First-principles data

When BiSbSi3S9 (P63) is calculated with PET-MAD-S 1.6 (machine-learned potential) (remark: doubtful: the cell and its end members may not have kept one structure), the mixing energy relative to Bi2Si3S9 and Sb2Si3S9 in the P63/m structure is 1.144 meV/atom. When BiSb3Si6S18 (P3, No. 143) is calculated with PET-MAD-S 1.6 (machine-learned potential) (remark: doubtful: the cell and its end members may not have kept one structure), the mixing energy relative to Bi2Si3S9 and Sb2Si3S9 in the P63/m structure is 0.993 meV/atom.